Task: estimate the LDA result for BaB2ZrS3O3 [#1] (remark: doubtful: it includes the strain energy of another functional's geometry).
Answer: formation energy -2.2 eV/atom

Task: estimate the BEEF-vdW result for HfIn2N2 [#166].
Answer: calculated smallest direct gap 0.430 eV

Q: What does HSE give for BiAlF6 [R-3] (at 12 GPa)?
A: The calculated band gap is 6.8 eV.

Q: What does HSE give for La3Y3InGa2Ge3 [C2] (-1.5% biaxial strain in the (001) plane)?
A: The volume is 26 Å³/atom.

Task: estimate the r²SCAN+D3(BJ) result for CdAt2 [#137].
Answer: hole mass (harmonic mean over directions) 0.498 m_e

Task: estimate the GGA-PBEsol result for W5Ag [Cmmm] (-2% biaxial strain in the (001) plane).
Answer: volume 16 Å³/atom

Q: What does r²SCAN give for ZnNiRhCa2 [#44]?
A: The formation energy is -0.4 eV/atom.

Q: What does vdW-DF2 give for Bi2Ba2O5 [#46] (keeping the Ba2In2O5 lattice)?
A: The calculated band gap is 0.0 eV.

Task: estimate the HSE result for SnGaLa2 [#38].
Answer: density of states within about 0.2 eV of the Fermi level 0.791 states/eV per atom and mean Fermi velocity 2.950 10⁵ m/s

Q: What does r²SCAN-L give for InAgCa2 [#123]?
A: The formation energy is -0.4 eV/atom.

Task: estimate the PET-MAD-S 1.6 (machine-learned potential) result for barium yttrium oxide (BaY2O4) [#63].
Answer: bulk modulus 115 GPa

Q: What does GGA-PBEsol give for Cr5Pb [Cmmm] (remark: doubtful)?
A: The calculated band gap is 0.0 eV.

Q: What does DD-r²SCANH give for Fr6Se2IBr [#187] (biaxial ε∥ = -1%, (0001) plane)?
A: The calculated smallest direct gap is 3.376 eV.

Q: What does GAM give for SnCa2S4 [#55]?
A: The formation energy is -1.1 eV/atom.

Task: estimate the SevenNet-0 (machine-learned potential) result for BaMnAs [P4/nmm] (on the lattice of BaMnP) (remark: without LO-TO splitting).
Answer: highest zone-center phonon frequency 266 cm-1

Task: estimate the HISS result for MoSi5C6 [#156].
Answer: density of states within about 0.4 eV of the Fermi level 0.100 states/eV per atom

Q: What does SevenNet-l3i5 (machine-learned potential) give for Mo3Ta2Nb [#35]?
A: The lowest optical phonon at the zone centre (negative if imaginary) is 38.81 cm⁻¹.

Task: estimate the MS2 result for Ni2Sn3 [P63/mmc].
Answer: formation energy -0.3 eV/atom

Task: estimate the BEEF-vdW result for AgYSrSe3 [#63].
Answer: mean electron effective mass 0.72 m_e

Task: estimate the HSE result for TiAg2K2S4 [#21].
Answer: lowest optical phonon at the zone centre (negative if imaginary) 16.84 cm⁻¹

Q: What does HSE give for PtBaTe [#194] (remark: doubtful: it includes the strain energy of another functional's geometry)?
A: The formation energy is -1.4 eV/atom.

Q: What does r²SCAN give for Al2In5As5P2 [#160] (remark: doubtful)?
A: The lattice thermal conductivity along the c axis at 300 K is 12.21 W/(m K).

Q: What does r²SCAN-L give for GaCu2Pd [#123]?
A: The density of states within about 0.2 eV of the Fermi level is 0.430 states/eV per atom and the mean Fermi velocity is 6.513 10⁵ m/s.

Q: What does GGA-PBEsol give for AlNb4C2P [#187] (remark: without LO-TO splitting)?
A: The highest zone-center phonon frequency is 636 cm-1.

Task: estimate the HSE result for AuAgNi8 [#10] (remark: doubtful: the cell isn't fully relaxed).
Answer: net magnetic moment 0.7 μB/atom

Q: What does PET-OMat-S (machine-learned potential) give for CaIrAl3 [I4mm]?
A: The formation energy is -0.5 eV/atom.

Task: estimate the HISS+SOC result for ScHgRbF6 [#149].
Answer: calculated band gap 6.3 eV

Q: What does LDA give for YLuNi2Sb2 [P-4m2] (1 + 1 superlattice)?
A: The formation energy is -1.0 eV/atom.

Q: What does LDA (VWN) give for InPdY [#189]?
A: The density of states within about 0.2 eV of the Fermi level is 0.700 states/eV per atom.

Q: What does HSE give for Pd2TlRbCs2S4 [#8]?
A: The volume is 29 Å³/atom.

Q: What does GGA-PBEsol give for GaAlTa8Ge2 [#89] (biaxial ε∥ = +1.2%, (001) plane)?
A: The lowest optical phonon at the zone centre (negative if imaginary) is 89.77 cm⁻¹.

Q: What does r²SCAN give for AlZn2Y [#166]?
A: The formation energy is -0.4 eV/atom.